DFT results

formula  symmetry  system  theory  cleavage energy E_cl [J m⁻²]
magnesium tin oxide MgSnO2  No. 25  nanosheet, number of layers: 2  SCAN+rVV10  0.4
indium sulfide InS  No. 166  nanosheet, number of layers: 3  HSE06+D3  0.2
H4NI  P4/nmm  sheet, 2 layers  DFT (LDA)  0.3
Sn4PtS5Se5  No. 8  nanosheet, 1L  PET-OMAD-S+D3(BJ) (machine-learned potential)  0.6
indium gallium selenide InGaSe2  No. 12  nanosheet, 1L  HSE06+D3  0.2
MoSSe  No. 160  nanosheet, number of layers: 2  rVV10  0.5
tin platinum sulfide Sn2PtS6  No. 12  nanosheet, 1L  rVV10  0.4
SbSe2  No. 12  nanosheet, 1L  HSE06+D3  0.3
SnSSe  No. 15  nanosheet, number of layers: 3  rVV10  0.4